{"formula": "CrFeCoZn", "sg": "F-43m", "xc": "PBEsol", "mean Fermi speed [10⁵ m/s]": 1.085, "spin polarisation of the electronic states near the Fermi level [%]": 38.41, "largest on-site spin moment [μB]": 2.530}
{"formula": "tetragonal InSb", "sg": "P4/nmm, tetragonal", "case": "with the lattice vectors of InBi", "xc": "LDA", "mean Fermi speed [10⁵ m/s]": 5.784}
{"formula": "cubic Ag", "sg": "Im3̄m, cubic", "xc": "r²SCAN+D3(BJ)", "mean Fermi speed [10⁵ m/s]": 14.44, "elastic stiffness constant C11 [GPa]": 103.1, "elastic stiffness constant C12 [GPa]": 112.8, "elastic stiffness constant C44 [GPa]": 63.04}
{"formula": "hexagonal CuIn", "sg": "P6̄m2, hexagonal", "xc": "PBE", "remark": "doubtful", "mean Fermi speed [10⁵ m/s]": 10.14}
{"formula": "trigonal In₂NSb", "sg": "P3m1, trigonal", "xc": "LDA", "remark": "doubtful", "mean Fermi speed [10⁵ m/s]": 4.769}
{"formula": "CsCl-type VMn", "xc": "PBEsol", "mean Fermi speed [10⁵ m/s]": 5.321, "Voigt–Reuss–Hill shear modulus [GPa]": 126.9, "E_Hill [GPa]": 328.6, "elastic stiffness constant C11 [GPa]": 536.5, "elastic stiffness constant C12 [GPa]": 132.5, "elastic stiffness constant C44 [GPa]": 92.09}
{"formula": "cubic LiAg", "sg": "Pm3̄m, cubic", "case": "with the lattice vectors of MgAg", "xc": "PBEsol", "remark": "doubtful", "mean Fermi speed [10⁵ m/s]": 9.013}
{"formula": "HgIn", "sg": "P-6m2", "xc": "PBE", "remark": "doubtful", "mean Fermi speed [10⁵ m/s]": 11.59}
{"formula": "tetragonal CdPbBi₂", "sg": "P4̄m2, tetragonal", "case": "with the lattice vectors of CdGeBi₂", "xc": "LDA", "remark": "doubtful", "mean Fermi speed [10⁵ m/s]": 6.783}
{"formula": "CsCl-type LiAu", "sg": "Pm-3m", "xc": "PBEsol", "remark": "doubtful", "mean Fermi speed [10⁵ m/s]": 8.709}
{"formula": "tetragonal CdPbAs₂", "sg": "P4̄m2, tetragonal", "case": "pressurized to 2 GPa", "xc": "LDA", "mean Fermi speed [10⁵ m/s]": 4.271}
{"formula": "orthorhombic NbTiSi₂", "sg": "Cmmm, orthorhombic", "xc": "LAK", "remark": "doubtful", "mean Fermi speed [10⁵ m/s]": 4.645}